Simulation summary

KBa3Sr4Ir4Ta4O24 in #164
functional: r²SCAN
B0: 168 GPa

Li2NiSn in #216
functional: r²SCAN+rVV10
B0: 72 GPa

TiFe2Co2Ni in #129
functional: r²SCAN
B0: 180 GPa

BaGa2Te4 in #97
functional: r²SCAN+rVV10
B0: 27 GPa

TlYS2 in #166
functional: r²SCAN+rVV10
B0: 53 GPa

Ti7N8 in #215
functional: GGA-PBEsol
B0: 256 GPa

FeAuB in #63
functional: r²SCAN
B0: 181 GPa

PbBiVO5 in P-1
functional: r²SCAN
B0: 48 GPa

CdBe3Se4 in #33
functional: r²SCAN+rVV10
B0: 73 GPa

CdP2O6N2H6 in P-3
functional: r²SCAN+D4
B0: 54 GPa

NaSr4SnSe2S2 in #111
functional: r²SCAN
B0: 40 GPa

Li2Mg22N7F25 in #123
functional: r²SCAN
B0: 110 GPa

Sc9GaN9 in P4/mmm
functional: r²SCAN
B0: 179 GPa

Zr3Ta6PbSnC7 in #156
functional: r²SCAN
B0: 216 GPa

Ta3O2 in #39
functional: r²SCAN+rVV10
B0: 210 GPa

ordered Sn0.1Si0.9 in #4
functional: r²SCAN+rVV10
B0: 91 GPa

Ag2HgSnSe2S2 in #5
functional: r²SCAN+rVV10
B0: 42 GPa

NiCu2Sn3 in P63/mmc
functional: DFT-LDA
B0: 115 GPa

ordered Li2Ge0.5Si0.5O3 in #31
functional: r²SCAN
B0: 79 GPa

Re5Al8 in #139
functional: r²SCAN
B0: 199 GPa

In4Se3 in Pnnm
functional: r²SCAN+rVV10
B0: 34 GPa

ordered Ta0.75Nb0.25O5As in #4
functional: r²SCAN
B0: 51 GPa

Y12Hf15N28 in R-3m
functional: GGA-PBEsol
B0: 224 GPa

InSi18As6 in #1
functional: r²SCAN
B0: 76 GPa

MgZr3Al3 in #187
functional: r²SCAN
B0: 97 GPa

BaPd in Cmcm
functional: r²SCAN
B0: 34 GPa

BaSiBO4F in Cc
functional: r²SCAN
B0: 91 GPa

NaLaTi2O6 in Pmc21
functional: r²SCAN
B0: 155 GPa

Zr4SiB2N2 in #187
functional: r²SCAN
B0: 210 GPa

Zn3Al6SiP4Se8 in I-42m
functional: r²SCAN
B0: 59 GPa

KOH (potassium hydroxide) in #14
functional: r²SCAN
B0: 29 GPa

Ta7V3O20 in #65
functional: r²SCAN
B0: 214 GPa